Computed values

crystal & case & method & remark & result \\
\hline
a-Na$_2$Si$_2$O$_5$ & one triplet O2 molecule & r2SCAN on r2SCAN+rVV10 geometries & not checked against measurements; a learned potential made the glass; the search can miss sites where the gas takes an electron or reacts; in some cells a lower path may be missing, or one of the path's saddles is unconfirmed, so the barrier may be too low & median permeation barrier over 5 cells (highest point on the lowest-barrier path through the glass, relative to the free gas) 1.47 eV; overall diffusion barrier along the optimal minimum-energy path (MEP) through the glass, referenced to the lowest-energy site (5-cell median) 1.29 eV \\
a-MgAl$_2$O$_4$ & one Kr atom, at one cell's bottleneck, centred 0.8 Å from the nearest atom of the undisturbed glass, closest contact Kr to Al 2.43 Å & r2SCAN+rVV10 & not checked against measurements; a learned potential made the glass; bonds of the glass change; a lower path may be missing & permeation activation energy E$_P$ (maximum along the most favorable pathway through the glass, measured from the free gas) 5.80 eV; percolation barrier for diffusion through the glass, measured from the deepest site 3.06 eV; ZPVE contribution to the permeation energy barrier 0.02 eV \\
a-Y$_2$Si$_2$O$_7$ & one H2 molecule & PBE0-D3(BJ) on r2SCAN+rVV10 geometries & not checked against measurements; a learned potential made the glass; in some cells a lower path may be missing & median permeation barrier over 5 cells (highest point on the lowest-barrier path through the glass, relative to the free gas) 1.24 eV; overall diffusion barrier along the optimal minimum-energy path (MEP) through the glass, referenced to the lowest-energy site (5-cell median) 1.35 eV \\
amorphous ZrSiO4 & one Ne atom, at one cell's bottleneck, in a ring of 5 Zr and 5 O atoms, centred 1.6 Å from the nearest atom of the undisturbed glass, closest contact Ne to O 2.31 Å & r2SCAN on r2SCAN+rVV10 geometries & not checked against measurements; a learned potential made the glass; bonds of the glass change & permeation activation energy E$_P$ (maximum along the most favorable pathway through the glass, measured from the free gas) 0.90 eV; percolation barrier for diffusion through the glass, measured from the deepest site 0.94 eV \\
a-GeS$_2$ & one HF molecule & r2SCAN+rVV10 & not checked against measurements; a learned potential made the glass & median permeation barrier over 5 cells (highest point on the lowest-barrier path through the glass, relative to the free gas) -0.11 eV; median ZPE-corrected permeation barrier over 5 cells, from the free gas to the highest point of the easiest path through the amorphous network -0.06 eV; overall diffusion barrier along the optimal minimum-energy path (MEP) through the glass, referenced to the lowest-energy site (5-cell median) 0.39 eV; activation energy for diffusion with ZPE correction (peak of the most favourable route through the glass, measured from the lowest-energy site, median across 5 cells) 0.38 eV \\
a-TiSi$_2$O$_6$ & one HCl molecule, at one cell's bottleneck, in a ring of 3 Ti, 4 Si and 7 O atoms, centred 2.14 Å from the nearest atom of the undisturbed glass, closest contact H to O 1.67 Å & r2SCAN on r2SCAN+rVV10 geometries & not checked against measurements; a learned potential made the glass; for the intact gas, which may also react with the glass & permeation activation energy E$_P$ (maximum along the most favorable pathway through the glass, measured from the free gas) 1.32 eV; percolation barrier for diffusion through the glass, measured from the deepest site 1.57 eV \\
non-crystalline SiO$_2$ with 1 mol of OH per 6 mol of Si (simulation cell Si$_{36}$O$_{75}$H$_6$) & one NO molecule & r2SCAN+rVV10 & not checked against measurements; the glass is a bond-switching model; the search can miss sites where the gas takes an electron or reacts; in some cells the top is approximate, as no saddle converged, or what the saddle joins is unconfirmed & median permeation barrier over 5 cells (highest point on the lowest-barrier path through the glass, relative to the free gas) 0.47 eV; median ZPE-corrected permeation barrier over 5 cells, from the free gas to the highest point of the easiest path through the amorphous network 0.51 eV; overall diffusion barrier along the optimal minimum-energy path (MEP) through the glass, referenced to the lowest-energy site (5-cell median) 0.83 eV; activation energy for diffusion with ZPE correction (peak of the most favourable route through the glass, measured from the lowest-energy site, median across 5 cells) 0.84 eV \\
amorphous Si$_{44}$O$_{66}$ cell representing SiOₓ at x = 1.5 & one N2 molecule, at one cell's bottleneck, in a ring of 8 Si and 6 O atoms, centred 2.07 Å from the nearest atom of the undisturbed glass, closest contact N to O 2.44 Å & rev-vdW-DF2 on r2SCAN+rVV10 geometries & not checked against measurements; the glass is a bond-switching model; the top is approximate, as no saddle converged & permeation activation energy E$_P$ (maximum along the most favorable pathway through the glass, measured from the free gas) 1.52 eV; percolation barrier for diffusion through the glass, measured from the deepest site 1.79 eV \\
a-WO$_3$ & one Ar atom & r2SCAN+rVV10 & not checked against measurements; a learned potential made the glass; its cells are open ones, with large voids; in some cells one of the path's saddles is unconfirmed, so the barrier may be too low, or a lower path may be missing, or the top is approximate, as no saddle converged & median permeation barrier over 3 cells (highest point on the lowest-barrier path through the glass, relative to the free gas) -0.11 eV; median ZPE-corrected permeation barrier over 3 cells, from the free gas to the highest point of the easiest path through the amorphous network -0.10 eV \\
amorphous GeSe2 & one triplet O2 molecule, at one cell's bottleneck, centred 2.46 Å from the nearest atom of the undisturbed glass, closest contact O to Se 2.88 Å & r2SCAN+rVV10 & not checked against measurements; a learned potential made the glass; the search can miss sites where the gas takes an electron or reacts; the top is approximate, as no saddle converged & permeation activation energy E$_P$ (maximum along the most favorable pathway through the glass, measured from the free gas) 0.33 eV; percolation barrier for diffusion through the glass, measured from the deepest site 0.59 eV; ZPVE contribution to the permeation energy barrier 0.03 eV \\
non-crystalline SiBCN with 8 atom % H (represented by Si$_{28}$B$_{24}$N$_{54}$C$_8$H$_{10}$) & one Xe atom, at one cell's bottleneck, in a ring of 8 Si, 3 B and 11 N atoms, centred 1.71 Å from the nearest atom of the undisturbed glass, closest contact Xe to H 2.51 Å & rev-vdW-DF2 on r2SCAN+rVV10 geometries & not checked against measurements; the glass is a bond-switching model & permeation activation energy E$_P$ (maximum along the most favorable pathway through the glass, measured from the free gas) 3.34 eV \\
a-GeO$_2$ & one HF molecule & r2SCAN+rVV10 & not checked against measurements; a learned potential made the glass; in some cells a lower path may be missing, or the gas reacts beyond the saddle, or one of the path's saddles is unconfirmed, so the barrier may be too low & median permeation barrier over 5 cells (highest point on the lowest-barrier path through the glass, relative to the free gas) -0.19 eV; median ZPE-corrected permeation barrier over 5 cells, from the free gas to the highest point of the easiest path through the amorphous network -0.12 eV; overall diffusion barrier along the optimal minimum-energy path (MEP) through the glass, referenced to the lowest-energy site (5-cell median) 0.58 eV; activation energy for diffusion with ZPE correction (peak of the most favourable route through the glass, measured from the lowest-energy site, median across 5 cells) 0.56 eV \\